1. Ag4AlZn8 in Pmm2: r²SCAN R(450 nm) 69 %, R(550 nm) 66 %, R(633 nm) 68 %, R(650 nm) 69 %